- Ag2In2TeS3 [C2]: revTPSS (remark: doubtful: it includes the strain energy of another functional's geometry) E_mix (ref. AgInTe2 and AgInS2, both I-42d) 14.42 meV/atom